Calculated properties

ordered Sn<sub>0.25</sub>Si<sub>0.75</sub>O<sub>2</sub> (C2/m) was studied in LDA (remark: doubtful: it includes the strain energy of another functional's geometry), where its formation energy equals -2.72 eV/atom.

Within PBE+D3(BJ), a free-standing 2D crystal of ordered Zr<sub>0.5</sub>Ti<sub>0.5</sub>Se<sub>2</sub> (P2/m) (number of layers: 2) is found to have an average nearest-neighbor distance ⟨d<sub>NN</sub>⟩ of 2.587 angstrom, a thickness d from the bottommost to the topmost atom of 9.216 angstrom and an average interlayer spacing of 5.992 angstrom.